Calculated properties

Crystal  System  Functional  Remark  (0/-1) charge transition level above the VBM of monolayer WS2 [eV]
an O dangling bond (backed by three Hf) near the interface of amorphous HfO2 on monolayer WS2  1.5 Å into the amorphous HfO2 from interface 2  HISS  one site in one model; one charge is only metastable; the same calculation in HSE06 missed its lab check  -0.05